Q: What does r2SCAN give for the Si(001) surface with 1 added P and 1 added H (configuration 467908)?
A: The total energy change from the initial state is -2.39 eV.